Computed values

Formula	System	Functional	Remark	Result
In on Sn's site beside a vacancy of S in free-standing monolayer 1T-SnS2	-	rev-vdW-DF2	-	q at EF = E_VBM + Eg/2 1 e
HfO₂ in the monoclinic P21/c structure, Sn content 6.25% of cation sites, uncompensated oxygen-vacancy content 1.56% of oxygen sites	σ = 0, single SQS configuration, Hf₃₀Sn₂O₆₃	DFT-LDA	not checked against measurements	shortest edge length of the pseudo-cubic unit cell 5.038 Å; intermediate pseudocubic lattice parameter 5.145 Å; longest edge of the pseudocubic cell 5.218 Å
N occupying the oxygen site in amorphous 3:2:1 In-Ga-Zn oxide	where the host O had bonds of 1.84 Å to Ga and 2.08 and 2.11 Å to In, Fermi level at the bottom of the conduction band, with respect to 1/2 N₂ and 1/2 O₂	HISS	a learned potential made the glass; not checked against measurements, and a related check on crystals missed; one site in one model	E^f (q = +1) 5.79 eV; E^f (q = -1) 4.25 eV
Ge-Si oxidation reaction of GeF₃-SiH₃ (a molecular model of SiGe) with aqueous peroxyacetic acid	stepwise oxidation mechanism, 3 additional explicit waters, etchant concentration 1 mol/L	ωB97M-V/SMD//B3LYP-D4	this method missed its lab check	Gibbs energy change ΔG for forming the prereaction complex from the separated reactants at 25 °C 18.6 kJ mol⁻¹; Gibbs energy of the first transition state relative to the separated reactants (Si-O forms, Ge-Si breaks and H transfer, 25 °C) 28.6 kJ/mol; ΔG(intermediate) vs. separated reactants (bond broken, site left vacant, 25 °C) -58.9 kJ mol⁻¹; Gibbs energy of the second transition state relative to the separated reactants (2 Ge-O bonds form, O-O breaks and 2 H transfers, 25 °C) 19.0 kJ/mol; ΔG(separated reactants → product complex) at 25 °C -457.6 kJ mol⁻¹